CuCr<sub>2</sub>PaO<sub>8</sub> (copper chromium protactinium oxide) (I-4m2, no. 119); r²SCAN+U; V/N 13 Å³/atom